Simulation summary

K3USn2S6 in C2/m
functional: r²SCAN+rVV10 shifted to the HSE06 gap
refractive index at 589 nm (perpendicular to the ab plane): 2.46
refractive index at 589 nm (at 31° from a): 3.17
refractive index at 589 nm (at 31° from b): 3.22